First-principles data

SSn (No. 225), on the lattice of PbS by PBE -> mean distance to the nearest neighbour 3.005 Å, mean distance from the Sn site to its 6 nearest neighbours 3.005 Å
CuPt-ordered GaP0.5As0.5 (No. 160), on the lattice of Al2PAs by PBE -> calculated smallest direct gap 0.918 eV; vs experiment: GaP0.5As0.5 (alloy, F-43m): smallest direct gap 2.04 eV (polycrystal, 1e+17 carriers per cm³, 300 K, electroreflectance)
PtS6Sn2 (No. 164) by PBE+D3(BJ) (remark: without LO-TO splitting) -> highest zone-center phonon 358 cm⁻¹
MgZn2O3 (P-3m1) by PBEsol -> volume 9.6 Å³ per atom
Ba2GaO6Ta (No. 123), +2.4% biaxial strain in the (100) plane, other dimensions held by r2SCAN -> lowest optical phonon at the zone centre (negative if imaginary) -125.6 cm⁻¹
CdHg2Te3 (C2), -0.75% uniaxial strain along [100] by GLLB-SC -> calculated smallest direct gap 1.031 eV
AlCl12K4Ta (No. 166) by rev-vdW-DF2 -> calculated band gap 1.28 eV
Hf2O9Pb3Sn (No. 99) by PBEsol -> volume 13.9 Å³ per atom